Computed values

At the PBE0@PBE level, Y2ZrN2S2 in P-6m2 shows a calculated direct gap E_g,dir of 2.788 eV.

According to HSE, HfTiO₄ in P4̄m2 (in the HfZrO₄ lattice) has a calculated direct gap E_g,dir of 3.671 eV.

According to GGA-PBEsol, Fe₂CoNi in P2/m has an a-axis length of 4.306 Å, a cell length b of 2.459 Å, a lattice constant c of 4.319 Å, a crystallographic density D_x of 8.858 g/cc, an average nearest-neighbor distance of 2.459 Å and a ∠(a, c) of the conventional cell of 110.0 deg.

At the GGA-PBEsol level, Au3Ag3Sn2 in Pmm2 shows an a-axis length of 3.024 Å, a cell length b of 9.382 Å, a lattice constant c of 5.307 Å, a crystallographic density D_x of 12.70 g/cc and an average nearest-neighbor distance of 2.875 Å.